Simulation summary

Compound & Space group & System & Functional & Result \\
\hline
KTe₆U₂ & Immm, No. 71 & +0.75% uniaxial strain along [001] & LDA & density of electronic states g(E) within roughly 0.2 eV on either side of the Fermi level 1.945 states/eV per atom; spin polarization ratio near the Fermi energy 92.73 %; maximum atom-resolved spin moment 1.831 Bohr magnetons; strain energy per atom 0.081 meV/atom; uniaxial tensile stress (negative in compression) 0.217 GPa \\
AlMo₃Nb₃Ta & R3, No. 146 & - & MS2 & density of electronic states g(E) within roughly 0.2 eV on either side of the Fermi level 0.611 states/eV per atom \\
InSb₂Zn₂ & I4/mmm, No. 139 & +2.4% biaxial strain in the (110) plane, other dimensions held & r2SCAN & density of electronic states g(E) within roughly 0.2 eV on either side of the Fermi level 0.289 states/eV per atom; strain energy per atom 5.119 meV/atom; average in-plane stress (tensile positive) 1.338 GPa \\
B₂Nb₄SeSn & P6̄m2, No. 187 & - & optB88-vdW & density of electronic states g(E) within roughly 0.2 eV on either side of the Fermi level 0.390 states/eV per atom \\